First-principles data

CAM-B3LYP gives AlSiP₃ (space group Pnma) a computed widest gap in the density of states around E_F of 3.425 eV and a computed electronic gap between occupied and empty levels of 3.425 eV.

HSE06 predicts that a substitutional Li impurity at the Mg site in ordered Cs₀.₅Rb₀.₅MgBi (space group P4mm) (on 1 of 8 sublattice sites) has a computed widest gap in the density of states around E_F of 0.828 eV and a computed electronic gap between occupied and empty levels of 0.000 eV.